Simulation summary

Cu in No. 225, cleavage along a (111) plane doped with Au at Cu sites, Au coverage 4.52 atoms nm⁻² or 1 per 4 primitive 1×1 cells, no net cell charge, cleavage through a 2.06 Å interlayer gap
functional: r2SCAN+rVV10 on r2SCAN geometries
remark: the same calculation in r2SCAN missed its lab check
change in relaxed work of separation per Au atom (bulk-to-surface segregation energy, negative if embrittling): -0.59 eV
relative change in relaxed cleavage energy compared with the pristine crystal: -11.4 %